First-principles data

| crystal | case | functional | remark | result |
|---|---|---|---|---|
| otherwise H-covered Ge(001)-2×1, strained by +1.5% in its plane | reaction B2H6(g) → BH3* + BH3(g) (dissociative adsorption) at the two atoms of one dimer (bare Ge and bare Ge), 2.64 nm² cell | RPBE//r²SCAN+rVV10 | not checked against measurements | precursor-state adsorption energy before reaction (negative = bound) 0.14 eV; reaction energy with both reactants and products at infinite separation 1.34 eV; ΔE_rxn from the separated reactants to the separated products, at the most favourable site found 0.98 eV |
| a-SiO2 surface, F surface density 4.1 nm⁻² | etch step (*O)2SiF2 + Cl2(g) → (*O)SiClF2 + *OCl (Cl2 breaking the Si-O back bond), at a site where one Si atom starts bonded to F at 1.56, F at 1.58, O at 1.60, O at 1.61 Å, 1.45 nm² cell | HSE06-D3(BJ)//r²SCAN+rVV10 | not checked against measurements; one patch of a glass that a learned potential made; one site of one small amorphous model; the surface is metastable, as it has a lower form | adsorption energy of the unreacted molecule (negative = exothermic) -0.39 eV; reaction energy relative to the separated reactants 1.33 eV; reaction energy from the separated reactants to the product, at the best site found 1.25 eV |
| Si(111):H (1 H per top Si) | etch step (*Si)3Si(OCH3) + HCl(g) → (*Si)2SiCl(OCH3) + *SiH (HCl breaking the Si-Si back bond), 1.15 nm² cell | rev-vdW-DF2//r²SCAN+rVV10 | not checked against measurements | adsorption energy of the pre-reaction complex (negative if exothermic) -0.35 eV; product energy relative to the separated reactants -0.12 eV |